DFT results

[DFT (r2SCAN)] PtTiO4 [#109], at 300 K: ω at 50% κ_ph accumulation (100 nm grains) = 98 cm^-1, ω at 90% κ_ph accumulation (100 nm grains) = 212 cm^-1
[r²SCAN+rVV10] PdSnSe4 [#12]: theoretical smallest valence-to-conduction band separation at the same k-point = 0.66 eV, theoretical electronic band gap E_g with SOC included = 0.08 eV
[hybrid DFT (HSE06)] Sr3CaS4 [#65]: electronic contribution to the dielectric constant = 4.28, index of refraction = 2.07, birefringence δ = 0.001, R (below E_g) = 0.121, electronic contribution to the polarizability = 26.1 Å³ per formula unit
[DFT (r2SCAN)] Ti4SiN2 [#63]: superconducting gap parameter Δ = 0.090 meV, London magnetic penetration depth = 77 nm, coherence length in the superconducting state = 480 nm, Sommerfeld constant γ including the electron-phonon factor (1 + λ) = 11 mJ/(K² mol of formula units), total density of states at E_F (spin up + spin down) = 0.50 per eV per atom, plasma frequency = 3.0 eV